An unsupported Ø 0.8 nm nanowire with [100] axial orientation, made of W2N (No. 141) (18 atoms per unit cell, composition W12N6) was studied in PBEsol on rescaled r2SCAN geometries (remark: partly reconstructed from the ideal cut), where its DOS at EF equals 0.897 states/(eV atom).